Calculated properties

Formula	Case	Theory	Remark	Energy of adsorption, negative when adsorption is favorable [eV]
Al(tBu)3 adsorbed on α-cristobalite SiO2(101) with 4.9 single silanols per nm²	coverage 0.61 per nm², intact	r2SCAN+rVV10	this method missed its lab check	-1.57